Task: estimate the HSE06 hybrid DFT result for an yttrium-on-aluminum substitution in ordered In0.75Al0.25As in P-43m, no. 215 (alloy with an ordered atomic arrangement).
Answer: dNN(Y–As) at q = 0 2.76 angstrom and off-center displacement of Y (charge state 0) 0.03 angstrom

Task: estimate the DD-RSH-CAM result for an yttrium-on-gallium substitution in gallium arsenide (GaAs).
Answer: dNN(Y–As) at q = 0 2.66 angstrom and off-center displacement of Y (charge state 0) 0.28 angstrom